First-principles data

With LAK, we obtain for hexagonal WMoCo6 intermetallic (P-6m2) (remark: doubtful) a total magnetic moment per atom of 0.53 μB per atom.
With hybrid DFT (HSE06), we obtain for tetragonal Fe6GaAl intermetallic (P4/mmm) (remark: doubtful: it relaxed to a cell whose proportions differ from the given one's by over 8%) a total magnetic moment per atom of 2.12 μB per atom.
Calculations on tetragonal BaFeO2H (P4/mmm) (++− spin pattern) with MS-B86bl yield a total magnetic moment per atom of 0.26 μB per atom.
With DFT (r2SCAN), we obtain for tetragonal MnFeNi6 intermetallic (P4/mmm) a total magnetic moment per atom of 1.32 μB per atom.
With hybrid DFT (HSE06), we obtain for Ag2CrSe2F (Pmmn) (spins alternating (010) planes) a total magnetic moment per atom of 0.00 μB per atom.
With DFT (r2SCAN), we obtain for monoclinic FeCSi (C2/m) (remark: not the ground state) a total magnetic moment per atom of 0.22 μB per atom.
With vdW-DF-cx, we obtain for monoclinic barium iridium oxide (Ba3IrO6) (C2/m) (+2.4% (010) biaxial strain) a total magnetic moment per atom of 0.29 μB per atom.
Calculations on Co3Al4 (I4/mmm) with SOGGA yield a total magnetic moment per atom of 0.35 μB per atom.
With DFT (LDA), we obtain for cubic TiTaFeCo intermetallic (F-43m) (-2% (001) biaxial strain) a total magnetic moment per atom of 0.15 μB per atom.
Calculations on hexagonal Ni3Au intermetallic (P63/mmc) (in the unit cell of Ni3In) with DFT (PBEsol) yield a total magnetic moment per atom of 0.39 μB per atom. In the lab, unstrained Ni0.75Au0.25 (alloy, Fm-3m) shows a saturation moment per atom of 0.32 μB (quenched solid solution, from saturation magnetisation extrapolated to 0 K).
Calculations on orthorhombic MgCoCuZn intermetallic (Pmmm) (in the unit cell of MgRhCuZn) with DFT (LDA) yield a total magnetic moment per atom of 0.00 μB per atom.
With hybrid DFT (HSE06), we obtain for MnCu14Ge (P4/mmm) a total magnetic moment per atom of 0.28 μB per atom.